Simulation summary

Within r2SCAN+rVV10, against HSE06's band edges, Sb on Te's site in AgMg2AlTe4 in I-42m is found to have an acceptor level above the VBM of 1.19 eV and a deepest defect level measured from the nearest band edge of 1.19 eV.
Cd2Ti3O8 in C2/m, no. 12 was studied in HSE06, where its theoretical band gap equals 4.1 eV.